Formula  Symmetry  Case  Functional  Remark  Result
Si-H cleavage reaction between F⁻(aq) and the Si(GeH$_3$)$_2$(OH)-H cluster model of SiGe  -  1 M etchant, 3 more waters treated explicitly, associative channel  ωB97M-V/SMD//B3LYP-D4  this method missed its lab check; the change with temperature is unreliable; rough, as its top isn't a saddle  Gibbs energy barrier at 80 °C (largest rise from the reactants or any minimum reached first) 99.6 kJ/mol; log10 of the Eyring rate per bond in s⁻¹ (80 °C, 1 mol/L of etchant) -1.9
cubic aluminium (Al)  Fm$\bar{3}$m  Cu-S complex (substitutional Cu and off-center substitutional S on two Al sites), cell with 108 lattice sites, actual separation 5.08 Å, nominal site separation 4.88 Å, no bridging host atom, S 3-fold coordinated to Al  RPBE on rescaled r²SCAN geometries  the same calculation in r2SCAN missed its lab check on indium's pairs in Cu and Ag; takes r2SCAN's k-mesh correction, which is too large for this functional; may include binding to the vacancy beside S; may not be converged with the k-mesh  binding energy (positive if they attract) 0.060 eV
bare a-InGaZnO$_4$ surface  -  surface Zn atom (bonded to 3 O, and to O of the adsorbate; 1.6 Å below the adsorbate-free surface's top heavy atom) beside intact adsorbed H2O, 0.86 nm⁻² coverage  PBEsol ΔSCF on r²SCAN+rVV10 geometries  its lab check passed, but had no case like this; one small patch, and a learned potential made the glass; at best metastable, as a reacted form is lower  core-level Zn 2p3/2 binding-energy shift (relative to the substrate's own line) 0.45 eV
m-hafnium(IV) oxide  -  hafnium self-interstitial ($\mathrm{Hf_{i}}$), charge -1, spin 1/2, about C1 symmetry, nucleus: Hf with 6 O at 2.11 to 2.50 Å and 3 Hf at 2.61 to 2.84 Å, part of the defect and with the most spin  r²SCAN on HSE06 geometries  -  net spin on the atom (in its Voronoi cell) 0.234 electrons